Simulation summary

Task: estimate the detailed balance with unit sticking on optB88-vdW//rev-vdW-DF2 result for SiHCl3 on the Si-terminated (10-12) surface of NbSi2 (remark: the same calculation in rev-vdW-DF2 missed its lab check on binding energies; some starts fell apart, so it may be short-lived).
Answer: log10(kd/s⁻¹) for desorption at 200 °C 11.2, log10(kd/s⁻¹) for desorption at 300 °C 11.9 and log10(kd/s⁻¹) for desorption at 400 °C 12.4

Q: What does detailed balance with unit sticking on r2SCAN+rVV10//rev-vdW-DF2 give for adsorbed cyclo-C(CH2CH3)CH2CH2CH2CH2CH on the (10-15) surface of ruthenium (remark: the same calculation in rev-vdW-DF2 missed its lab check on binding energies)?
A: The log10(kd/s⁻¹) for desorption at 200 °C is -9.2, the log10(kd/s⁻¹) for desorption at 300 °C is -4.4 and the log10(kd/s⁻¹) for desorption at 400 °C is -1.1.

Task: estimate the detailed balance with unit sticking on r2SCAN+rVV10//rev-vdW-DF2 result for CHCCHCCF2(ads) on Al-terminated CuAl2(001), θ phase (remark: the same calculation in rev-vdW-DF2 missed its lab check on binding energies).
Answer: log10(kd/s⁻¹) for desorption at 200 °C -23.9, log10(kd/s⁻¹) for desorption at 300 °C -16.3 and log10(kd/s⁻¹) for desorption at 400 °C -10.9

Q: What does detailed balance with unit sticking on optB88-vdW//rev-vdW-DF2 give for NO(ads) on CoAl(110) with Al/Co termination (remark: the same calculation in rev-vdW-DF2 missed its lab check on binding energies)?
A: The log10(kd/s⁻¹) for desorption at 200 °C is -10.8, the log10(kd/s⁻¹) for desorption at 300 °C is -6.0 and the log10(kd/s⁻¹) for desorption at 400 °C is -2.7.

Q: What does detailed balance with unit sticking on r2SCAN+rVV10//rev-vdW-DF2 give for CH3NH2 on Si-terminated TiSi(210) (b < c < a setting) (remark: the same calculation in rev-vdW-DF2 missed its lab check on binding energies)?
A: The log10(kd/s⁻¹) for desorption at 200 °C is 1.8, the log10(kd/s⁻¹) for desorption at 300 °C is 4.3 and the log10(kd/s⁻¹) for desorption at 400 °C is 6.0.

Q: What does detailed balance with unit sticking on optB88-vdW//rev-vdW-DF2 give for Al(CH3CH(CH2)CH3)2(CH3CH(CH3)O) adsorbed on Al-terminated γ-TiAl(110) (remark: the same calculation in rev-vdW-DF2 missed its lab check on binding energies; some starts fell apart, so it may be short-lived)?
A: The log10(kd/s⁻¹) for desorption at 200 °C is -2.5, the log10(kd/s⁻¹) for desorption at 300 °C is 1.4 and the log10(kd/s⁻¹) for desorption at 400 °C is 4.0.

Q: What does detailed balance with unit sticking on optB88-vdW//rev-vdW-DF2 give for I2 on Si-terminated MnP-type RhSi(011), axes b < a < c (remark: the same calculation in rev-vdW-DF2 missed its lab check on binding energies; some starts fell apart, so it may be short-lived)?
A: The log10(kd/s⁻¹) for desorption at 200 °C is 3.2, the log10(kd/s⁻¹) for desorption at 300 °C is 5.3 and the log10(kd/s⁻¹) for desorption at 400 °C is 6.7.

Task: estimate the detailed balance with unit sticking on r2SCAN+rVV10//rev-vdW-DF2 result for HCl on Si-terminated tetragonal MoSi2(112) (remark: the same calculation in rev-vdW-DF2 missed its lab check on binding energies).
Answer: log10(kd/s⁻¹) for desorption at 200 °C 11.3, log10(kd/s⁻¹) for desorption at 300 °C 11.7 and log10(kd/s⁻¹) for desorption at 400 °C 12.0

Q: What does detailed balance with unit sticking on r2SCAN+rVV10//rev-vdW-DF2 give for the H2O2 adsorbate on Ni(111) (remark: the same calculation in rev-vdW-DF2 missed its lab check on binding energies)?
A: The log10(kd/s⁻¹) for desorption at 200 °C is 8.1, the log10(kd/s⁻¹) for desorption at 300 °C is 9.3 and the log10(kd/s⁻¹) for desorption at 400 °C is 10.1.

Task: estimate the detailed balance with unit sticking on rev-vdW-DF2 result for CH2NH adsorbed on Ni/Si-terminated NiSi(010) (axes b < a < c) (remark: this method missed its lab check on binding energies).
Answer: log10(kd/s⁻¹) for desorption at 200 °C -7.5, log10(kd/s⁻¹) for desorption at 300 °C -3.1 and log10(kd/s⁻¹) for desorption at 400 °C 0.0

Task: estimate the detailed balance with unit sticking on rev-vdW-DF2 result for CH3C(CH2)CCH adsorbed on Ru/Si-terminated CsCl-type RuSi(110) (remark: this method missed its lab check on binding energies).
Answer: log10(kd/s⁻¹) for desorption at 200 °C -5.8, log10(kd/s⁻¹) for desorption at 300 °C -1.3 and log10(kd/s⁻¹) for desorption at 400 °C 1.8

Task: estimate the detailed balance with unit sticking on r2SCAN+rVV10//rev-vdW-DF2 result for the MoO2Cl adsorbate on Mo(110) (remark: the same calculation in rev-vdW-DF2 missed its lab check on binding energies; some starts fell apart, so it may be short-lived).
Answer: log10(kd/s⁻¹) for desorption at 200 °C -43.9, log10(kd/s⁻¹) for desorption at 300 °C -33.0 and log10(kd/s⁻¹) for desorption at 400 °C -25.3

Task: estimate the detailed balance with unit sticking on r2SCAN+rVV10//rev-vdW-DF2 result for adsorbed SiH3N(C(CH3)(NCH(CH3)2))(CH(CH3)2) on CoSi(100) (Co/Si termination) (remark: the same calculation in rev-vdW-DF2 missed its lab check on binding energies; some starts fell apart, so it may be short-lived; the slab's lower magnetic state isn't used).
Answer: log10(kd/s⁻¹) for desorption at 200 °C -9.7, log10(kd/s⁻¹) for desorption at 300 °C -4.5 and log10(kd/s⁻¹) for desorption at 400 °C -0.9

Q: What does detailed balance with unit sticking on optB88-vdW//rev-vdW-DF2 give for NO(ads) on NiAl(110) with Al/Ni termination (remark: the same calculation in rev-vdW-DF2 missed its lab check on binding energies)?
A: The log10(kd/s⁻¹) for desorption at 200 °C is -4.8, the log10(kd/s⁻¹) for desorption at 300 °C is -1.1 and the log10(kd/s⁻¹) for desorption at 400 °C is 1.5.

Task: estimate the detailed balance with unit sticking on optB88-vdW//rev-vdW-DF2 result for SiHI3 on Si-terminated C54-TiSi2(111) (remark: the same calculation in rev-vdW-DF2 missed its lab check on binding energies; some starts fell apart, so it may be short-lived).
Answer: log10(kd/s⁻¹) for desorption at 200 °C 9.9, log10(kd/s⁻¹) for desorption at 300 °C 11.1 and log10(kd/s⁻¹) for desorption at 400 °C 11.9

Task: estimate the detailed balance with unit sticking on RPBE//rev-vdW-DF2 result for the IrCl3 adsorbate on Ir(111) (remark: the same calculation in rev-vdW-DF2 missed its lab check on binding energies).
Answer: log10(kd/s⁻¹) for desorption at 200 °C -13.1, log10(kd/s⁻¹) for desorption at 300 °C -7.6 and log10(kd/s⁻¹) for desorption at 400 °C -3.8

Q: What does detailed balance with unit sticking on rev-vdW-DF2 give for HI adsorbed on Si-terminated CoSi2(111) (remark: this method missed its lab check on binding energies; some starts fell apart, so it may be short-lived)?
A: The log10(kd/s⁻¹) for desorption at 200 °C is 11.9, the log10(kd/s⁻¹) for desorption at 300 °C is 12.3 and the log10(kd/s⁻¹) for desorption at 400 °C is 12.5.

Task: estimate the detailed balance with unit sticking on r2SCAN+rVV10//rev-vdW-DF2 result for SiCl3N(CH3)2 on Si-terminated tetragonal WSi2(112) (remark: the same calculation in rev-vdW-DF2 missed its lab check on binding energies).
Answer: log10(kd/s⁻¹) for desorption at 200 °C 7.9, log10(kd/s⁻¹) for desorption at 300 °C 9.7 and log10(kd/s⁻¹) for desorption at 400 °C 10.9

Q: What does detailed balance with unit sticking on RPBE//rev-vdW-DF2 give for the WOI2 adsorbate on W(110) (remark: the same calculation in rev-vdW-DF2 missed its lab check on binding energies; some starts fell apart, so it may be short-lived)?
A: The log10(kd/s⁻¹) for desorption at 200 °C is -26.3, the log10(kd/s⁻¹) for desorption at 300 °C is -18.5 and the log10(kd/s⁻¹) for desorption at 400 °C is -13.0.

Q: What does detailed balance with unit sticking on rev-vdW-DF2 give for AlCl2F(ads) on IrAl(110) with Al/Ir termination (remark: this method missed its lab check on binding energies)?
A: The log10(kd/s⁻¹) for desorption at 200 °C is -5.5, the log10(kd/s⁻¹) for desorption at 300 °C is -1.5 and the log10(kd/s⁻¹) for desorption at 400 °C is 1.2.

Q: What does detailed balance with unit sticking on RPBE//rev-vdW-DF2 give for BH3 adsorbed on Rh(111) (remark: the same calculation in rev-vdW-DF2 missed its lab check on binding energies)?
A: The log10(kd/s⁻¹) for desorption at 200 °C is -5.2, the log10(kd/s⁻¹) for desorption at 300 °C is -1.3 and the log10(kd/s⁻¹) for desorption at 400 °C is 1.3.

Q: What does detailed balance with unit sticking on optB88-vdW//rev-vdW-DF2 give for HI adsorbed on N/Ti-terminated TiN(100) (remark: the same calculation in rev-vdW-DF2 missed its lab check on binding energies)?
A: The log10(kd/s⁻¹) for desorption at 200 °C is 10.5, the log10(kd/s⁻¹) for desorption at 300 °C is 11.2 and the log10(kd/s⁻¹) for desorption at 400 °C is 11.6.

Task: estimate the detailed balance with unit sticking on rev-vdW-DF2 result for H2 adsorbed on Si-terminated NiSi2(111) (remark: this method missed its lab check on binding energies).
Answer: log10(kd/s⁻¹) for desorption at 200 °C 11.3, log10(kd/s⁻¹) for desorption at 300 °C 11.2 and log10(kd/s⁻¹) for desorption at 400 °C 11.1

Task: estimate the detailed balance with unit sticking on r2SCAN+rVV10//rev-vdW-DF2 result for AlCpI2 adsorbed on Al-terminated Al3Ta(110) (remark: the same calculation in rev-vdW-DF2 missed its lab check on binding energies).
Answer: log10(kd/s⁻¹) for desorption at 200 °C -8.8, log10(kd/s⁻¹) for desorption at 300 °C -4.2 and log10(kd/s⁻¹) for desorption at 400 °C -1.0

Task: estimate the detailed balance with unit sticking on rev-vdW-DF2 result for HCl on the Si-terminated (10-12) surface of TaSi2 (remark: this method missed its lab check on binding energies).
Answer: log10(kd/s⁻¹) for desorption at 200 °C 11.7, log10(kd/s⁻¹) for desorption at 300 °C 12.0 and log10(kd/s⁻¹) for desorption at 400 °C 12.2

Q: What does detailed balance with unit sticking on r2SCAN+rVV10//rev-vdW-DF2 give for chd adsorbed on Si-terminated Mo5Si3(110) (chd: 1,3-cyclohexadiene) (remark: the same calculation in rev-vdW-DF2 missed its lab check on binding energies)?
A: The log10(kd/s⁻¹) for desorption at 200 °C is -2.4, the log10(kd/s⁻¹) for desorption at 300 °C is 1.2 and the log10(kd/s⁻¹) for desorption at 400 °C is 3.7.